Computed values

Q: What does hybrid DFT (HSE06) give for Ti substituting for In (site 1 of 4) in In4Ga2PAs5 [P1] (1 in 12) (remark: doubtful)?
A: The calculated widest gap near the Fermi level is 0.932 eV.